formula  symmetry  system  method  result
rhombohedral HoOF  -  -  a learned potential, on slabs that it relaxed and DFT didn't  average surface energy of the equilibrium crystal shape from slabs relaxed with a machine-learned potential rather than DFT 0.74 J/m2; percentage area of the dominant form in the equilibrium habit, from slabs optimised with a machine-learned interatomic potential and not DFT 59 %; equilibrium crystal shape (ECS) flatness (slabs relaxed by ML potential, not DFT) 1.57; equilibrium morphology elongation (slabs optimised with an ML potential, not with DFT) 1; Wulff particle sphericity Ψ (surface slabs relaxed by a machine-learning force field, not DFT) 0.82
trigonal CaNdNi2  P3m1  -  a learned potential, on slabs that it relaxed and DFT didn't  average surface energy of the equilibrium crystal shape from slabs relaxed with a machine-learned potential rather than DFT 0.77 J/m2; percentage area of the dominant form in the equilibrium habit, from slabs optimised with a machine-learned interatomic potential and not DFT 53 %; equilibrium crystal shape (ECS) flatness (slabs relaxed by ML potential, not DFT) 2.4; equilibrium morphology elongation (slabs optimised with an ML potential, not with DFT) 1; Wulff particle sphericity Ψ (surface slabs relaxed by a machine-learning force field, not DFT) 0.81
Ce2SnS5  Pbam  -  a learned potential, on slabs that it relaxed and DFT didn't  average surface energy of the equilibrium crystal shape from slabs relaxed with a machine-learned potential rather than DFT 0.82 J/m2; percentage area of the dominant form in the equilibrium habit, from slabs optimised with a machine-learned interatomic potential and not DFT 23 %; equilibrium crystal shape (ECS) flatness (slabs relaxed by ML potential, not DFT) 1.31; equilibrium morphology elongation (slabs optimised with an ML potential, not with DFT) 1.22; Wulff particle sphericity Ψ (surface slabs relaxed by a machine-learning force field, not DFT) 0.92
trigonal Ti3Cd2  P-3m1  face: (0 0 1)  a learned potential, on slabs that it relaxed and DFT didn't  average surface energy of the equilibrium crystal shape from slabs relaxed with a machine-learned potential rather than DFT 1.44 J/m2; percentage area of the dominant form in the equilibrium habit, from slabs optimised with a machine-learned interatomic potential and not DFT 31 %; equilibrium crystal shape (ECS) flatness (slabs relaxed by ML potential, not DFT) 1.32; equilibrium morphology elongation (slabs optimised with an ML potential, not with DFT) 1; Wulff particle sphericity Ψ (surface slabs relaxed by a machine-learning force field, not DFT) 0.93; area fraction of {001} facets in the Wulff shape (MLIP-relaxed slabs, no DFT relaxation) 31 %